DFT results

When C-site S at the Si core of the vacancy-type Frank partial dislocation in silicon carbide (SiC) in P6₃mc (4H polytype, b = 1/4[0001], ξ along ⟨11-20⟩, faulted (0001) plane, lowest-energy core among those searched, 12.3 Å line length per defect) is calculated with HSE06 on r2SCAN geometries (remark: the same calculation in r2SCAN missed its lab check in Si), the binding energy to the dislocation (positive if they attract, charge +2) is 1.78 eV and the binding energy to the dislocation (positive if they attract, charge 0) is 3.63 eV. We ran HSE06 on r2SCAN geometries on Ag on Ge's site at the 90° Shockley partial in Ge in Fd-3m (Burgers vector 1/6⟨112⟩, line along ⟨110⟩, glide plane (111), core structure: glide set, with the single-period reconstruction, one defect per 16.1 Å of line) (remark: the same calculation in r2SCAN missed its lab check in Si; an electronic state is unsure) and found that its binding energy to the dislocation (positive if they attract, charge -1) is 1.53 eV and its binding energy to the dislocation (positive if they attract, charge 0) is 1.56 eV. When V_Ga at the As core of the vacancy-type Frank partial in gallium arsenide (GaAs) in F4̄3m (b = 1/3⟨111⟩, line direction ⟨110⟩, stacking fault on (111), lowest-energy core structure found, one defect per 16.0 Å of dislocation line) is calculated with r2SCAN (remark: this method missed its lab check in Si; may include the metastable core's own relaxation), the binding energy to the dislocation (positive if they attract, charge 0) is 2.93 eV. When Te on P's site at the P core of the 90° Shockley partial in InP in F-43m (Burgers vector 1/6⟨112⟩, line along ⟨110⟩, glide plane (111), core structure: glide set, with the double-period reconstruction, one defect per 16.7 Å of line) is calculated with HSE06 on r2SCAN geometries (remark: the same calculation in r2SCAN missed its lab check in Si; includes the potential of a charged line, which depends on the cell), the binding energy to the dislocation (positive if they attract, Fermi level 0.55 eV above the valence band) is -0.01 eV and the binding energy to the dislocation (positive if they attract, Fermi level 1.35 eV above the valence band) is 0.85 eV. We ran dielectric-dependent r2SCAN hybrid on r2SCAN geometries on Si substituting for Ga at the Ga core of a 30° Shockley partial in gallium antimonide (GaSb) in F4̄3m (Burgers vector 1/6⟨112⟩, line along ⟨110⟩, glide plane (111), core structure: glide set, with its core atoms paired along the line, one defect per 17.3 Å of line) (remark: the same calculation in r2SCAN missed its lab check in Si; includes the potential of a charged line, which depends on the cell; an electronic state is unsure) and found that its binding energy to the dislocation (positive if they attract, charge +1) is 0.54 eV. When N_Si at a 60-degree perfect dislocation in silicon (Si) in Fd3̄m (Burgers vector 1/2⟨110⟩, line along ⟨110⟩, glide plane (111), core structure: glide set, with a 5/7 ring and its core atoms paired along the line, one defect per 15.4 Å of line) is calculated with HSE06 on r2SCAN geometries (remark: the same calculation in r2SCAN missed its lab check), the binding energy to the dislocation (positive if they attract, Fermi level 0.23 eV above the valence band) is 2.02 eV and the binding energy to the dislocation (positive if they attract, Fermi level 0.73 eV above the valence band) is 2.18 eV. We ran PBEsol on O interstitial at the 60° 1/2⟨110⟩ dislocation in aluminum (Al) in Fm3̄m (dislocation with b = 1/2⟨110⟩ lying along ⟨110⟩ in the (111) slip plane, defect–image distance 8.5 Å along the line) (remark: the same calculation in r2SCAN missed its lab check) and found that its binding energy to the dislocation (positive if they attract) is 0.14 eV. We ran dielectric-dependent r2SCAN hybrid on r2SCAN geometries on zinc interstitial at the P-core Lomer edge dislocation in gallium phosphide (GaP) in F4̄3m (Burgers vector 1/2⟨110⟩, line along ⟨110⟩, glide plane (001), core structure: 5/7 ring, one defect per 15.4 Å of line) (remark: the same calculation in r2SCAN missed its lab check in Si; may be much too strong, as the cell's other dislocations add to the shear; the crystal between the cell's cores is strongly sheared) and found that its binding energy to the dislocation (positive if they attract, Fermi level at mid-gap, charge 0 at the core and +2 in the bulk) is 1.58 eV. When carbon interstitial at a 71° mixed dislocation with Burgers vector b = 1/2⟨111⟩ in tantalum (Ta) in Im3̄m (dislocation with b = 1/2⟨111⟩ lying along ⟨111⟩ in the (110) slip plane, defect–image distance 8.5 Å along the line) is calculated with r2SCAN on PBEsol geometries (remark: this method missed its lab check), the binding energy to the dislocation (positive if they attract) is 0.47 eV. When Au-site V impurity at the 60° dislocation (b = 1/2⟨110⟩) in gold (Au) in Fm3̄m (dislocation with b = 1/2⟨110⟩ lying along ⟨110⟩ in the (111) slip plane, defect–image distance 8.7 Å along the line) is calculated with PBEsol (remark: the same calculation in r2SCAN missed its lab check in other metals; only the best place tried, as it's hardly bound or is repelled), the binding energy to the dislocation (positive if they attract) is 0.01 eV. We ran r2SCAN on interstitial Cu atom at an edge-type threading dislocation (a-type) in zinc oxide (ZnO) in P6₃mc (Burgers vector 1/3⟨11-20⟩, line along [0001], glide plane (1-100), core structure: 8 ring, one defect per 10.4 Å of line) (remark: this method missed its lab check in Si) and found that its binding energy to the dislocation (positive if they attract, charge +1) is 1.74 eV. When Cd_B at the As core of the 90° Shockley partial dislocation in boron arsenide (BAs) in F4̄3m (Burgers vector 1/6⟨112⟩, line along ⟨110⟩, glide plane (111), core structure: glide set, with the double-period reconstruction, one defect per 13.5 Å of line) is calculated with HSE06 on r2SCAN geometries (remark: the same calculation in r2SCAN missed its lab check in Si; includes the potential of a charged line, which depends on the cell), the binding energy to the dislocation (positive if they attract, Fermi level 0.13 eV above the valence band) is 2.37 eV and the binding energy to the dislocation (positive if they attract, Fermi level 0.89 eV above the valence band) is 2.49 eV. When Cd replacing Ga at a screw-type threading dislocation with a c-type Burgers vector in gallium nitride (GaN) in P6₃mc (b = [0001], u = [0001], lowest-energy core of those found, linear defect density 1/(10.4 Å)) is calculated with dielectric-dependent r2SCAN hybrid on r2SCAN geometries (remark: the same calculation in r2SCAN missed its lab check in Si), the binding energy to the dislocation (positive if they attract, Fermi level at mid-gap, charge 0 at the core and -1 in the bulk) is 1.41 eV. We ran r2SCAN on titanium impurity on a carbon site at a pure-edge Lomer dislocation in carbon (C) in Fd3̄m (Burgers vector 1/2⟨110⟩, line along ⟨110⟩, glide plane (001), core structure: 5/7 ring, one defect per 10.1 Å of line) (remark: this method missed its lab check in Si; the crystal between the cell's cores is strongly sheared) and found that its binding energy to the dislocation (positive if they attract, charge 0) is 6.96 eV and its binding energy to the dislocation (positive if they attract, charge -1) is 8.32 eV. When Fe on Al's site at the threading mixed (a+c) dislocation in AlN in P63mc (Burgers vector 1/3⟨11-23⟩, line along [0001], glide plane (1-100), lowest core structure found, one defect per 10.0 Å of line) is calculated with r2SCAN (remark: this method missed its lab check in Si; may not be converged with the cell's size), the binding energy to the dislocation (positive if they attract, Fermi level at mid-gap, charge -1 at the core and 0 in the bulk) is 1.15 eV, the binding energy to the dislocation (positive if they attract, charge +1) is 2.19 eV, the binding energy to the dislocation (positive if they attract, charge 0) is 1.21 eV and the binding energy to the dislocation (positive if they attract, charge -1) is 1.79 eV. We ran HSE06 on r2SCAN geometries on In_Zn at the Se core of the 30° Shockley partial dislocation in zinc selenide (ZnSe) in F4̄3m (dislocation with b = 1/6⟨112⟩ and u = ⟨110⟩ on the (111) slip plane, lowest-energy core found, one defect per 16.0 Å of dislocation) (remark: the same calculation in r2SCAN missed its lab check in Si; includes the potential of a charged line, which depends on the cell) and found that its binding energy to the dislocation (positive if they attract, Fermi level 1.03 eV above the valence band) is 0.89 eV and its binding energy to the dislocation (positive if they attract, Fermi level 2.31 eV above the valence band) is 0.89 eV. When Si on Sb's site at the Sb core of the 30° Shockley partial in AlSb in F-43m (Burgers vector 1/6⟨112⟩, line along ⟨110⟩, glide plane (111), core structure: glide set, with its core atoms paired along the line, one defect per 17.5 Å of line) is calculated with r2SCAN (remark: this method missed its lab check in Si; includes the potential of a charged line, which depends on the cell), the binding energy to the dislocation (positive if they attract, charge -1) is 0.37 eV. When Na interstitial at the perfect screw (0°) dislocation in cadmium telluride (CdTe) in F4̄3m (Burgers vector 1/2⟨110⟩, line along ⟨110⟩, core structure: shuffle set, in the middle of a six-membered ring, one defect per 18.5 Å of line) is calculated with r2SCAN (remark: this method missed its lab check in Si; the core shifts or is rebuilt, so it depends on the defects' spacing), the binding energy to the dislocation (positive if they attract, charge +1) is 0.18 eV.